Relaxed structures from a DFT study of Ag on N's site in free-standing monolayer h-BN

They can include metastable forms and reference structures, such as a clean host or a free molecule. Learned potentials proposed many of the starting structures, and made any amorphous part.

A slab (AgB81N80, charge -1, net moment 1 μB), relaxed in HSE06:
162
Lattice="22.4557 0 0 -11.2278 19.4472 0 0 0 16" pbc="T T F"
Ag 0.211 1.56 6.611
B 1.261 2.168 8.442
N 2.481 1.453 8.836
N 1.251 3.582 8.836
B 3.725 2.164 8.919
N 3.75 3.605 8.873
B 2.489 4.304 8.918
N 6.242 3.606 9.012
B 4.989 4.321 8.96
N 4.996 5.764 9.012
N 7.454 18.709 9.044
B 2.449 0.057 9.142
N 7.48 1.445 9.116
N 9.978 1.442 9.148
N 14.975 1.434 9.144
N 17.478 1.426 9.12
N 19.986 1.4 9.127
N 4.98 1.451 9.053
B 6.228 2.165 9.057
B 8.729 2.163 9.121
N 8.738 3.605 9.105
B 0.027 4.253 9.142
B 7.487 4.324 9.062
B 9.987 4.323 9.141
N 2.5 5.748 9.052
N 7.493 5.767 9.074
B 3.741 6.471 9.057
B 6.241 6.483 9.061
B 8.74 6.486 9.127
N 3.744 7.916 9.115
N 6.243 7.926 9.104
B 4.99 8.639 9.12
B 7.49 8.648 9.14
N 4.99 10.081 9.146
B 4.984 12.96 9.146
N 4.979 14.398 9.124
N 7.482 14.412 9.142
B 3.731 15.118 9.128
B 6.228 15.122 9.11
N 3.727 16.557 9.106
N 6.221 16.556 9.074
N 8.726 16.584 9.118
B 2.483 17.28 9.129
B 4.977 17.279 9.079
B 7.47 17.281 9.069
N 2.484 18.721 9.126
N 4.973 18.717 9.075
N 9.958 18.769 9.126
B 1.24 19.444 9.148
B 3.735 19.441 9.111
B 6.226 19.437 9.071
B 8.7 19.428 9.077
B 4.964 0.017 9.157
B 7.47 0.006 9.169
B 9.97 0 9.167
N 12.476 1.438 9.156
B 16.237 2.147 9.166
B 18.755 2.128 9.168
B 11.229 2.16 9.155
B 13.731 2.156 9.167
N 11.235 3.602 9.165
N 13.736 3.597 9.204
N 16.24 3.587 9.238
B 12.488 4.319 9.199
B 14.993 4.31 9.245
N 0.017 5.715 9.231
N 9.99 5.766 9.155
N 12.488 5.762 9.228
B 1.249 6.451 9.156
B 11.239 6.485 9.205
N 1.25 7.901 9.204
N 8.741 7.929 9.155
N 11.238 7.929 9.232
B 2.492 8.627 9.168
B 9.989 8.652 9.204
N 2.492 10.072 9.19
N 7.49 10.09 9.163
N 9.987 10.095 9.227
B 1.242 10.789 9.23
B 3.738 10.795 9.166
B 6.238 10.805 9.153
B 8.737 10.816 9.197
N 1.239 12.234 9.223
N 3.736 12.237 9.165
N 6.236 12.246 9.154
N 8.736 12.257 9.201
B 2.486 12.955 9.182
B 7.485 12.974 9.165
B 9.981 12.991 9.242
N -0.012 14.398 9.23
N 2.483 14.397 9.164
N 9.979 14.432 9.235
B 1.235 15.118 9.184
B 8.73 15.149 9.163
N -1.261 16.564 9.224
N 1.234 16.56 9.164
B -2.51 17.289 9.231
B -0.013 17.283 9.183
B 9.973 17.339 9.166
N -5.008 18.739 9.205
N -2.507 18.73 9.191
N -0.01 18.725 9.166
N -7.517 18.765 9.232
B -0.125 0.24 9.314
B -1.103 1.932 9.315
N 18.752 3.561 9.298
B -2.412 4.215 9.347
B 17.507 4.289 9.298
N 14.988 5.753 9.293
B -1.222 6.432 9.325
B 13.74 6.478 9.277
B 16.245 6.463 9.339
N -1.236 7.889 9.337
N 13.735 7.923 9.308
B 0.003 8.617 9.275
B 12.486 8.65 9.283
B 14.985 8.64 9.348
N -0.002 10.066 9.279
N 12.481 10.094 9.307
B -1.249 10.788 9.315
B 11.233 10.821 9.276
B 13.727 10.818 9.348
N -1.255 12.234 9.301
N 11.229 12.265 9.291
B -2.503 12.96 9.323
B -0.009 12.955 9.251
B 12.472 12.998 9.337
N -2.508 14.404 9.301
B -3.757 15.132 9.315
B -1.26 15.122 9.252
B 11.22 15.178 9.296
N -6.262 16.593 9.336
N -3.759 16.573 9.279
N 11.213 16.62 9.295
B -7.516 17.333 9.325
B -5.011 17.302 9.276
B -10.031 17.411 9.346
N -1.156 3.458 9.351
N -2.452 5.689 9.369
N 17.492 5.733 9.353
B -3.701 6.429 9.373
N -3.723 7.886 9.386
N 16.233 7.909 9.366
B -4.97 8.621 9.383
B -2.481 8.614 9.365
N -4.985 10.072 9.389
N -2.493 10.065 9.359
N 14.975 10.086 9.368
B -6.233 10.807 9.384
B -3.739 10.793 9.373
N -3.749 12.241 9.363
N -6.245 12.255 9.389
N 13.719 12.264 9.365
B -7.494 12.993 9.382
B -4.998 12.973 9.373
N -7.507 14.441 9.385
N -5.006 14.417 9.359
N 12.464 14.443 9.351
B -8.758 15.189 9.372
B -6.256 15.153 9.364
N -8.775 16.639 9.368
N -10.058 18.877 9.35

A slab (AgB81N80, charge -2), relaxed in HSE06:
162
Lattice="22.4557 0 0 -11.2278 19.4472 0 0 0 16" pbc="T T F"
B 22.332 0.206 6.737
B 21.325 1.951 6.739
N -1.158 3.461 6.726
N 18.75 3.564 6.728
B -2.419 4.224 6.709
B 14.991 4.313 6.745
B 17.501 4.294 6.72
N -2.453 5.691 6.689
N 17.492 5.736 6.688
N 14.989 5.755 6.716
B -3.703 6.433 6.678
B -1.222 6.436 6.72
B 13.741 6.481 6.723
B 16.244 6.466 6.692
N -3.722 7.888 6.666
N -1.235 7.889 6.698
N 11.24 7.93 6.744
N 13.737 7.924 6.703
N 16.234 7.911 6.675
B -4.97 8.623 6.666
B -2.481 8.616 6.677
B 0.005 8.619 6.733
B 14.986 8.642 6.682
B 12.488 8.651 6.714
N -4.984 10.073 6.661
N -2.492 10.065 6.675
N -0.001 10.066 6.719
N 9.989 10.095 6.738
N 12.483 10.095 6.698
N 14.977 10.087 6.67
B -6.232 10.807 6.663
B -3.739 10.794 6.668
B -1.248 10.789 6.697
B 1.244 10.791 6.74
B 11.235 10.82 6.712
B 13.73 10.818 6.678
N -3.749 12.241 6.674
N -1.254 12.234 6.702
N 1.24 12.234 6.738
N -6.244 12.255 6.661
N 8.737 12.257 6.747
N 11.231 12.264 6.703
N 13.721 12.264 6.67
B -7.492 12.992 6.665
B -4.997 12.973 6.671
B -2.502 12.961 6.694
B -0.008 12.956 6.725
B 9.983 12.987 6.729
B 12.474 12.995 6.684
N -7.505 14.441 6.668
N -5.005 14.417 6.682
N -2.507 14.404 6.708
N -0.011 14.399 6.738
N 9.98 14.43 6.737
N 12.466 14.441 6.681
B -3.756 15.132 6.707
B -1.259 15.123 6.733
B -8.755 15.185 6.677
B -6.254 15.152 6.684
B 11.222 15.171 6.71
N -8.773 16.638 6.692
N -6.261 16.594 6.71
N -3.758 16.574 6.735
N 11.215 16.617 6.72
B -7.513 17.332 6.729
B -5.008 17.302 6.75
B -10.027 17.401 6.708
N -10.057 18.875 6.728
B 7.474 0.007 6.818
B 9.973 0.001 6.796
N 9.981 1.443 6.81
N 12.477 1.439 6.794
N 14.973 1.434 6.799
N 17.472 1.426 6.822
N 19.975 1.4 6.839
B 16.23 2.148 6.792
B 18.74 2.131 6.806
B 8.734 2.165 6.837
B 11.231 2.162 6.8
B 13.729 2.157 6.786
N 8.742 3.607 6.845
N 11.238 3.604 6.794
N 13.736 3.599 6.767
N 16.239 3.589 6.752
B 9.99 4.326 6.813
B 12.489 4.322 6.77
N 0.019 5.716 6.806
N 9.993 5.768 6.799
N 12.49 5.764 6.751
B 1.254 6.456 6.845
B 8.744 6.489 6.817
B 11.242 6.487 6.764
N 1.252 7.903 6.787
N 3.749 7.919 6.831
N 6.247 7.928 6.827
N 8.744 7.931 6.79
B 2.496 8.63 6.795
B 4.995 8.642 6.814
B 7.494 8.65 6.796
B 9.991 8.653 6.757
N 2.494 10.073 6.765
N 4.993 10.083 6.784
N 7.492 10.091 6.772
B 3.74 10.796 6.771
B 6.24 10.806 6.775
B 8.739 10.815 6.752
N 3.737 12.237 6.765
N 6.237 12.246 6.77
B 2.487 12.956 6.757
B 4.985 12.959 6.774
B 7.485 12.972 6.765
N 2.484 14.397 6.767
N 4.98 14.398 6.786
N 7.481 14.41 6.781
B 1.236 15.119 6.761
B 3.731 15.118 6.786
B 6.228 15.12 6.799
B 8.728 15.142 6.777
N -1.26 16.565 6.754
N 1.235 16.56 6.775
N 3.728 16.557 6.802
N 6.22 16.555 6.825
N 8.723 16.579 6.812
B -2.508 17.29 6.76
B -0.012 17.284 6.773
B 2.483 17.28 6.794
B 4.976 17.278 6.823
B 7.467 17.277 6.836
B 9.968 17.325 6.799
N -5.005 18.741 6.807
N -2.505 18.731 6.789
N -0.009 18.725 6.787
N 2.484 18.721 6.801
N 4.972 18.717 6.832
N -7.516 18.767 6.817
N 9.952 18.759 6.834
B 1.24 19.445 6.795
B 3.733 19.441 6.813
B 6.22 19.436 6.842
B 4.97 0.019 6.861
B 2.457 0.059 6.919
N 7.485 1.447 6.853
N 4.989 1.455 6.938
B 6.237 2.169 6.911
N 6.249 3.609 6.937
B 0.032 4.26 6.912
B 7.494 4.328 6.882
N 2.507 5.754 6.924
N 5.003 5.768 6.928
N 7.498 5.769 6.863
B 3.75 6.478 6.896
B 6.247 6.487 6.873
N 7.452 18.708 6.858
B 8.692 19.423 6.853
B 5.001 4.328 6.991
B 3.745 2.173 7.079
N 3.761 3.612 7.098
B 2.506 4.318 7.072
N 2.5 1.461 7.208
N 1.268 3.597 7.203
B 1.321 2.205 7.615
Ag 0.162 1.54 9.339

A slab (AgB81N80, charge +2), relaxed in rev-vdW-DF2:
162
Lattice="22.5838 0 0 -11.2919 19.5581 0 0 0 16" pbc="T T F"
Ag 0.004 1.446 6.876
B 1.433 2.275 8.367
B 21.153 2.275 8.362
B 11.293 19.353 8.367
N 2.534 1.443 8.538
N 20.051 1.443 8.526
N -1.262 3.646 8.527
N 1.262 3.646 8.529
N -10.019 18.815 8.539
N 10.021 18.815 8.528
B 0 4.39 8.583
B -8.744 19.536 8.599
B 8.746 19.536 8.581
B 3.816 2.19 8.722
B 18.768 2.19 8.704
B 2.55 4.383 8.711
B 20.034 4.383 8.708
N 0 5.798 8.73
B 10.026 17.332 8.71
B 12.558 17.332 8.724
N 7.525 18.832 8.723
B 5.039 -0.001 8.836
B 17.544 -0.001 8.801
N 5.029 1.45 8.828
N 17.555 1.45 8.8
N 3.773 3.627 8.765
N 18.81 3.628 8.755
N -2.516 5.803 8.81
N 2.516 5.804 8.807
B -1.264 6.538 8.813
B 1.264 6.538 8.809
N 11.292 16.65 8.767
N -8.779 16.651 8.833
N 8.778 16.651 8.803
B -7.517 17.368 8.839
B 7.516 17.368 8.801
N -7.525 18.832 8.755
B 15.046 0.002 8.943
B 6.294 2.18 8.927
B 16.289 2.18 8.9
N 6.278 3.625 8.95
N 16.306 3.625 8.932
B 5.042 4.36 8.892
B 17.542 4.36 8.883
N 5.023 5.798 8.939
N 17.56 5.798 8.94
B 3.781 6.534 8.906
B 18.803 6.534 8.914
N -1.256 7.967 8.901
N 1.256 7.967 8.894
B 0 8.7 8.924
B 2.515 8.7 8.948
N 10.037 14.482 8.94
B 6.27 15.203 8.938
B 8.778 15.19 8.903
B 11.292 15.185 8.896
B 13.805 15.191 8.935
N -6.275 16.66 8.929
N 6.274 16.66 8.881
B 5.011 17.381 8.907
N -5.019 18.836 8.925
N 5.018 18.836 8.883
B 7.536 0.002 8.979
B 10.039 0.002 9.037
B 12.544 0.002 9.022
N 7.531 1.451 8.985
N 10.038 1.451 9.049
N 12.546 1.451 9.036
N 15.052 1.451 8.955
B 8.79 2.178 9.033
B 13.793 2.177 9.013
N 13.799 3.624 9.039
B 7.539 4.353 9.021
B 15.044 4.353 9.01
N 7.53 5.797 9.046
N 15.053 5.796 9.045
B 6.284 6.526 9.012
B 16.299 6.526 9.019
N -3.768 7.97 8.976
N 3.767 7.97 8.957
N 6.275 7.969 9.036
B -2.516 8.699 8.965
B 5.026 8.698 9.009
B 17.558 8.697 9.035
N -2.511 10.14 9.012
N 0 10.139 8.979
N 2.51 10.14 8.987
N 5.02 10.141 9.024
B -3.767 10.867 9.047
B -1.256 10.868 9.01
B 1.256 10.868 8.996
B 3.767 10.867 9.01
B 6.276 10.864 9.041
N -1.255 12.313 9.035
N 1.255 12.313 9.018
N 3.765 12.314 9.013
N 6.274 12.313 9.021
N 8.783 12.312 9.036
B -2.51 13.038 9.048
B 0 13.039 9.031
B 2.51 13.038 9.015
B 5.019 13.036 9.006
B 7.527 13.03 9.006
B 10.037 13.026 9.015
B 12.546 13.026 9.032
B 15.056 13.03 9.049
N -7.529 14.484 8.996
N -5.021 14.487 9.03
N -2.511 14.488 9.045
N 0 14.488 9.037
N 2.51 14.488 9.01
N 5.02 14.487 8.977
N 7.528 14.484 8.951
N 12.546 14.482 8.958
B -6.271 15.203 8.988
B -3.763 15.21 9.029
B -1.255 15.212 9.042
B 1.254 15.212 9.023
B 3.762 15.21 8.983
N -3.767 16.662 9.007
N -1.256 16.662 9.037
N 1.255 16.662 9.019
N 3.766 16.662 8.961
B -5.012 17.381 8.954
B -2.507 17.385 9.022
B 0 17.386 9.032
B 2.506 17.385 8.99
N -2.51 18.836 9.018
N 0 18.835 9.035
N 2.51 18.836 8.987
B 11.292 2.177 9.059
N 8.784 3.624 9.052
N 11.292 3.623 9.08
B 10.04 4.35 9.084
B 12.543 4.35 9.079
N 10.038 5.796 9.103
N 12.546 5.796 9.102
B 8.788 6.523 9.087
B 11.292 6.521 9.115
B 13.796 6.522 9.091
N 8.783 7.968 9.097
N 11.292 7.968 9.124
N 13.8 7.968 9.11
N 16.308 7.969 9.056
B 7.533 8.694 9.071
B 10.039 8.692 9.113
B 12.545 8.692 9.121
B 15.051 8.693 9.094
N -5.02 10.141 9.061
N 7.529 10.141 9.067
N 10.037 10.14 9.1
N 12.546 10.14 9.113
N 15.054 10.141 9.099
B 8.784 10.861 9.073
B 11.292 10.86 9.094
B 13.799 10.861 9.099
B 16.307 10.864 9.081
N -6.275 12.313 9.069
N -3.765 12.314 9.056
N 11.291 12.312 9.053
N 13.8 12.312 9.067
B -5.019 13.036 9.055

A slab (AgB81N80, charge +1, net moment 1 μB), relaxed in rev-vdW-DF2:
162
Lattice="22.5838 0 0 -11.2919 19.5581 0 0 0 16" pbc="T T F"
Ag -0.001 1.448 6.95
B 1.303 2.201 8.658
B 21.281 2.201 8.664
B 11.292 19.501 8.659
N 2.496 1.441 8.781
N 20.088 1.441 8.784
N -1.242 3.614 8.784
N 1.242 3.614 8.774
B 0 4.365 8.812
B 2.519 4.352 8.845
B 10.037 17.374 8.849
N -10.037 18.849 8.783
N 10.037 18.848 8.775
B -8.766 19.549 8.82
B 8.766 19.548 8.812
B 5.025 0 8.928
B 17.559 0 8.919
N 5.012 1.449 8.912
N 17.572 1.449 8.918
B 3.774 2.178 8.856
B 6.277 2.176 8.947
B 18.81 2.178 8.867
N 3.759 3.619 8.861
N 6.271 3.622 8.94
N 18.825 3.619 8.886
B 5.025 4.35 8.909
B 17.56 4.349 8.945
B 20.065 4.352 8.867
N -2.507 5.789 8.919
N 0 5.793 8.879
N 2.507 5.79 8.888
N 5.018 5.793 8.922
B -1.258 6.525 8.919
B 1.258 6.525 8.901
B 3.768 6.521 8.917
B 6.277 6.521 8.949
N 1.255 7.965 8.939
N 3.764 7.965 8.939
N 7.531 14.489 8.945
N 10.038 14.489 8.933
B 8.783 15.207 8.924
B 11.292 15.205 8.92
N -8.786 16.666 8.92
N 6.276 16.662 8.942
N 8.786 16.665 8.892
N 11.292 16.666 8.868
B -7.525 17.379 8.932
B 7.524 17.379 8.904
B 12.547 17.374 8.861
N -7.53 18.835 8.896
N 7.529 18.835 8.879
B 7.53 0.002 8.996
B 10.038 0.001 9.032
B 12.546 0.001 9.03
B 15.054 0.001 8.991
N 7.525 1.45 8.984
N 10.036 1.45 9.024
N 12.548 1.45 9.028
N 15.059 1.45 8.992
B 8.784 2.175 9.003
B 11.292 2.175 9.028
B 13.8 2.175 9.015
B 16.308 2.176 8.962
N 8.781 3.623 8.996
N 11.292 3.623 9.025
N 13.803 3.622 9.018
N 16.313 3.622 8.971
B 7.531 4.348 8.969
B 10.038 4.348 9.012
B 12.546 4.348 9.026
B 15.053 4.348 9.004
N 7.528 5.795 8.968
N 10.037 5.795 9.009
N 12.547 5.795 9.028
N 15.057 5.794 9.016
N 17.567 5.793 8.973
B 8.784 6.52 8.989
B 11.292 6.52 9.021
B 13.8 6.52 9.028
B 16.308 6.521 9.007
B 18.816 6.521 8.964
N -3.763 7.964 8.996
N -1.255 7.965 8.96
N 6.274 7.967 8.956
N 8.783 7.968 8.987
N 11.292 7.968 9.019
N 13.801 7.968 9.034
N 16.311 7.967 9.024
B -5.021 8.693 9.021
B -2.512 8.694 8.993
B 0 8.694 8.964
B 2.512 8.694 8.95
B 5.021 8.693 8.952
B 7.53 8.692 8.972
B 10.038 8.692 9.001
B 12.546 8.692 9.027
B 15.054 8.692 9.035
N -5.019 10.14 9.037
N -2.51 10.139 9.019
N 0 10.139 8.994
N 2.51 10.139 8.973
N 5.019 10.14 8.963
N 7.529 10.141 8.971
N 10.038 10.141 8.994
N 12.546 10.141 9.021
N 15.055 10.141 9.038
B -6.275 10.865 9.04
B -3.765 10.865 9.036
B -1.255 10.866 9.018
B 1.255 10.866 8.994
B 3.765 10.866 8.974
B 6.275 10.865 8.967
B 8.784 10.864 8.977
B 11.292 10.864 9
B 13.8 10.864 9.026
N -6.275 12.315 9.037
N -3.765 12.314 9.046
N -1.255 12.313 9.037
N 1.255 12.313 9.014
N 3.765 12.314 8.987
N 6.275 12.314 8.967
N 8.784 12.315 8.965
N 11.292 12.315 8.982
N 13.8 12.315 9.012
B -7.529 13.037 9.018
B -5.02 13.038 9.041
B -2.51 13.038 9.047
B 0 13.039 9.033
B 2.51 13.038 9.006
B 5.019 13.037 8.977
B 7.529 13.036 8.959
B 10.038 13.035 8.961
B 12.546 13.035 8.985
N -7.531 14.49 8.997
N -5.021 14.488 9.033
N 0 14.487 9.044
N 2.511 14.488 9.015
N 5.021 14.488 8.977
N 12.545 14.49 8.954
B -6.274 15.209 9.005
B -3.764 15.211 9.039
B -1.255 15.212 9.049
B 1.255 15.212 9.033
B 3.764 15.211 8.997
B 6.273 15.209 8.955
B 13.801 15.208 8.959
N -6.277 16.662 8.98
N -3.767 16.662 9.028
N -1.256 16.662 9.048
N 1.256 16.662 9.036
N 3.766 16.662 8.996
B -5.017 17.384 8.996
B -2.509 17.386 9.035
B 0 17.386 9.043
B 2.509 17.385 9.018
B 5.017 17.384 8.966
N -5.022 18.836 8.976
N -2.511 18.836 9.025
N 0 18.835 9.04
N 2.511 18.835 9.017
N 5.021 18.836 8.96
N -2.511 14.488 9.05

A slab (AgB81N80), relaxed in r2SCAN+rVV10:
162
Lattice="22.4948 0 0 -11.2474 19.4811 0 0 0 16" pbc="T T F"
Ag 0.009 1.45 6.826
B 1.377 2.238 8.259
N 2.52 1.464 8.652
N 1.278 3.614 8.653
B 3.769 2.182 8.793
N 3.774 3.622 8.78
B 2.524 4.338 8.794
B 2.47 0.053 8.927
N 5.005 1.458 8.928
N 6.264 3.617 8.939
B 0.031 4.277 8.928
B 5.018 4.34 8.886
N 2.515 5.77 8.931
N 5.015 5.78 8.94
B 4.986 0.017 8.99
B 7.491 0.007 9.032
N 10 1.446 9.048
N 7.502 1.45 9.009
B 6.257 2.175 8.959
B 8.753 2.17 9.027
N 8.759 3.614 9.024
B 7.512 4.338 8.99
N 0.019 5.729 9.024
N 7.513 5.78 9.004
B 1.258 6.473 8.992
B 3.763 6.495 8.962
B 6.263 6.501 8.991
B 8.762 6.502 9.046
N 1.255 7.919 9.041
N 3.757 7.936 9.012
N 6.26 7.943 9.026
B 2.502 8.648 9.036
B 5.006 8.66 9.03
N -7.526 18.798 9.022
N -5.012 18.773 9.037
B 9.992 0.002 9.053
B 22.373 0.176 9.106
N 12.498 1.442 9.073
N 14.997 1.437 9.089
N 17.498 1.428 9.09
N 19.999 1.401 9.076
B 21.337 1.971 9.105
B 18.76 2.138 9.097
B 11.251 2.166 9.064
B 13.75 2.162 9.089
B 16.252 2.154 9.102
N -1.165 3.475 9.103
N 11.258 3.611 9.073
N 13.759 3.606 9.106
N 16.264 3.596 9.126
N 18.779 3.573 9.136
B -2.434 4.242 9.136
B 10.01 4.335 9.054
B 12.509 4.33 9.098
B 15.013 4.322 9.127
B 17.525 4.306 9.144
N -2.46 5.705 9.142
N 10.011 5.779 9.066
N 12.511 5.775 9.113
N 15.014 5.766 9.146
B -1.226 6.452 9.107
B 11.262 6.499 9.098
B 13.763 6.493 9.138
N -1.238 7.904 9.122
N 8.761 7.945 9.067
N 11.26 7.944 9.114
B -2.486 8.633 9.146
B 0.005 8.638 9.087
B 7.509 8.666 9.057
B 10.01 8.667 9.1
B 12.51 8.665 9.141
N -2.497 10.083 9.142
N -0.001 10.085 9.094
N 2.499 10.092 9.056
N 5.002 10.101 9.052
N 7.506 10.108 9.076
N 10.007 10.112 9.115
B -1.251 10.809 9.116
B 1.247 10.811 9.074
B 3.748 10.816 9.057
B 6.252 10.825 9.068
B 8.755 10.833 9.101
B 11.255 10.837 9.14
N -3.755 12.262 9.145
N -1.256 12.256 9.107
N 1.243 12.256 9.074
N 3.744 12.259 9.063
N 6.248 12.267 9.077
N 8.752 12.277 9.109
N 11.251 12.284 9.148
B -2.506 12.983 9.12
B -0.008 12.979 9.086
B 2.492 12.979 9.066
B 4.993 12.981 9.069
B 7.498 12.991 9.093
B 10 13.005 9.13
N -5.013 14.442 9.141
N -2.511 14.429 9.106
N -0.011 14.424 9.077
N 2.488 14.422 9.063
N 4.989 14.423 9.068
N 7.494 14.433 9.092
N 9.997 14.452 9.129
B -1.261 15.149 9.085
B 1.238 15.145 9.066
B 3.737 15.143 9.063
B 6.237 15.144 9.077
B -6.263 15.175 9.145
B -3.761 15.158 9.114
B 8.742 15.162 9.105
B 11.242 15.188 9.146
N -6.271 16.621 9.12
N -3.764 16.602 9.091
N -1.262 16.594 9.072
N 1.237 16.589 9.061
N 3.734 16.586 9.062
N 6.23 16.583 9.073
N 8.736 16.604 9.092
N 11.234 16.641 9.137
N -8.786 16.662 9.142
B -5.014 17.331 9.084
B -2.511 17.319 9.071
B -0.011 17.314 9.063
B 2.486 17.31 9.062
B 4.982 17.307 9.068
B 7.476 17.303 9.08
B 9.982 17.342 9.099
B -10.04 17.417 9.136
B -7.522 17.357 9.105
N 4.98 18.749 9.071
N 7.463 18.739 9.077
N -2.508 18.763 9.053
N -0.008 18.758 9.059
N 2.488 18.754 9.066
N 9.963 18.783 9.077
N -10.07 18.899 9.103
B 1.242 19.479 9.065
B 3.736 19.475 9.074
B 6.226 19.469 9.078
B 8.699 19.453 9.084
N 17.52 5.748 9.163
B -3.714 6.45 9.16
B 16.268 6.48 9.162
N -3.73 7.904 9.165
N 13.76 7.939 9.152
N 16.261 7.926 9.172
B -4.981 8.641 9.171
B 15.011 8.658 9.167
N -4.993 10.091 9.17
N 12.505 10.112 9.153
N 15.003 10.105 9.174
B -6.243 10.826 9.173
B -3.746 10.814 9.154
B 13.754 10.835 9.168
N -6.254 12.276 9.17
N 13.745 12.284 9.172
B -7.504 13.012 9.171
B -5.005 12.994 9.153
B 12.497 13.013 9.163
N -7.517 14.464 9.164
N 12.489 14.463 9.164
B -8.768 15.204 9.16

A slab (AgB81N80), relaxed in rev-vdW-DF2:
162
Lattice="22.5838 0 0 -11.2919 19.5581 0 0 0 16" pbc="T T F"
Ag 0.068 1.488 6.803
B 1.376 2.243 8.322
N 2.526 1.469 8.709
N 1.281 3.626 8.709
N 3.786 3.635 8.845
B 3.782 2.189 8.855
B 2.532 4.353 8.855
B 2.479 0.05 8.971
B 5.004 0.016 9.048
N 5.022 1.462 8.991
B 6.279 2.182 9.028
N 6.286 3.63 9.008
B 0.028 4.295 8.971
B 5.036 4.356 8.953
N 2.523 5.791 8.991
N 5.032 5.802 9.008
B 1.261 6.499 9.048
B 3.775 6.52 9.029
B 7.519 0.006 9.109
B 10.029 0.001 9.141
B 22.465 0.173 9.126
N 12.546 1.447 9.147
N 15.055 1.442 9.146
N 17.567 1.434 9.128
N 20.08 1.408 9.105
N 7.529 1.455 9.084
N 10.037 1.451 9.129
B 21.42 1.983 9.126
B 18.834 2.146 9.126
B 8.786 2.178 9.102
B 11.294 2.174 9.137
B 13.803 2.17 9.149
B 16.315 2.162 9.144
N -1.174 3.489 9.13
N 8.792 3.627 9.093
N 11.3 3.624 9.134
B 12.557 4.347 9.145
B 7.54 4.354 9.057
B 10.047 4.351 9.116
N 0.016 5.752 9.068
N 7.54 5.802 9.069
N 10.049 5.8 9.119
N 12.559 5.797 9.149
B -1.234 6.478 9.144
B 6.286 6.526 9.058
B 8.795 6.526 9.103
B 11.304 6.524 9.139
N 1.258 7.949 9.105
N 3.77 7.966 9.084
N 6.282 7.973 9.093
N 8.793 7.976 9.119
N 11.303 7.974 9.147
B 0.003 8.671 9.148
B 2.51 8.681 9.109
B 5.024 8.693 9.103
B 7.537 8.699 9.116
B 10.047 8.701 9.139
N 2.507 10.131 9.14
N 5.02 10.14 9.13
N 7.534 10.147 9.134
N 10.045 10.151 9.15
B 3.761 10.858 9.142
B 6.275 10.867 9.138
B 8.788 10.875 9.146
N 6.272 12.315 9.148
B 7.526 13.042 9.149
N 7.522 14.49 9.146
B 6.261 15.204 9.145
B 8.775 15.222 9.144
N 6.255 16.649 9.136
N 8.77 16.67 9.129
B -7.553 17.423 9.144
B -5.036 17.398 9.147
B 5.001 17.375 9.141
B 7.506 17.371 9.126
B 10.021 17.411 9.126
N -5.033 18.846 9.104
N -2.52 18.837 9.139
N 4.999 18.823 9.136
N 7.493 18.814 9.118
N -7.557 18.87 9.068
N 10.004 18.859 9.105
N -10.111 18.97 9.13
B 6.25 19.546 9.126
B 8.735 19.531 9.115
B 3.751 19.552 9.144
N 13.811 3.619 9.151
N 16.327 3.61 9.156
N 18.851 3.587 9.158
B -2.447 4.259 9.16
B 15.071 4.339 9.159
B 17.592 4.323 9.166
N -2.473 5.728 9.168
N 15.071 5.788 9.168
N 17.588 5.771 9.18
B -3.731 6.476 9.181
B 13.816 6.518 9.163
B 16.331 6.506 9.179
N -3.747 7.935 9.189
N -1.245 7.935 9.168
N 13.813 7.969 9.169
N 16.324 7.957 9.185
B -5.003 8.674 9.191
B -2.499 8.667 9.186
B 12.558 8.699 9.162
B 15.068 8.691 9.181
N -5.015 10.13 9.196
N -2.508 10.123 9.191
N -0.002 10.124 9.167
N 15.061 10.144 9.186
N 12.553 10.151 9.17
B -6.27 10.868 9.193
B -3.763 10.856 9.196
B -1.257 10.852 9.183
B 1.25 10.853 9.159
B 11.298 10.879 9.163
B 13.806 10.877 9.181
N -6.281 12.323 9.196
N -3.771 12.31 9.197
N -1.263 12.304 9.187
N 1.246 12.304 9.169
N 3.757 12.307 9.155
N 8.785 12.325 9.152
N 11.294 12.331 9.169
N 13.798 12.331 9.186
B -5.026 13.045 9.196
B -2.518 13.034 9.192
B -0.009 13.03 9.179
B 2.5 13.029 9.163
B 5.012 13.032 9.152
B -7.536 13.062 9.191
B 10.038 13.056 9.16
B 12.545 13.063 9.179
N -7.548 14.519 9.189
N -5.034 14.498 9.191
N -2.522 14.486 9.187
N -0.012 14.48 9.178
N 2.497 14.479 9.165
N 5.007 14.48 9.152
N 10.035 14.508 9.157
N 12.537 14.519 9.18
B -6.29 15.234 9.186
B -3.777 15.217 9.183
B -1.267 15.208 9.179
B 1.242 15.205 9.17
B 3.751 15.203 9.156
B 11.285 15.247 9.166
B -8.804 15.262 9.181
N -8.822 16.726 9.168
N -6.297 16.685 9.167
N -3.78 16.667 9.166
N -1.268 16.659 9.169
N 1.241 16.654 9.165
N 3.748 16.652 9.152
N 11.278 16.705 9.158
B -2.523 17.387 9.159
B -0.013 17.382 9.163
B 2.495 17.378 9.156
B -10.081 17.483 9.16
N -0.01 18.832 9.154
N 2.497 18.828 9.151
B 1.246 19.555 9.151
